Calculated properties

- clean (110) facet of Mo, reaction iPrOH → OiPr* + H* (by O-H scission; iPrOH = isopropanol), 1.12 nm² periodic slab model: optB88-vdW//r²SCAN+rVV10 (remark: not checked against measurements) energy of the adsorbed products relative to the separated reactants -2.63 eV
- decomposition step of surface-bound cyclic CH(O)CHCHCHCHCH to cyclic CCH(O)CHCHCHCH plus adsorbed H on Ru(10-11): RPBE//rev-vdW-DF2 (remark: not checked against measurements) reaction energy E_rxn, non-interacting separate adsorbates 0.09 eV